When the La 3d5/2 photoelectron line of LaY₃O₆ in Ia3̄ is calculated with HSE06 hybrid DFT, the binding energy relative to the valence band maximum is 826.30 eV.
We ran HSE06 hybrid DFT on the Ba 3d5/2 core level of BaGd2O4 in Pnma and found that its binding energy relative to the valence band maximum is 773.22 eV.
We ran r2SCAN meta-GGA on the Sn 3d core level of stannite Cu2CdSnS4 in I-42m (reference: white tin, in space group 141) and found that its binding energy relative to the valence band maximum is 486.30 eV, its core-level shift (CLS) is 1.40 eV, its initial-state component of the XPS chemical shift is 0.73 eV and its final-state screening contribution to the chemical shift is 0.66 eV.
We ran r2SCAN meta-GGA on the O 1s core level of BiCuOSe in P4/nmm (reference: IrO2, in space group 136) and found that its binding energy relative to the valence band maximum is 529.86 eV, its core-level shift (CLS) is -0.14 eV, its initial-state component of the XPS chemical shift is -0.48 eV and its final-state screening contribution to the chemical shift is 0.33 eV.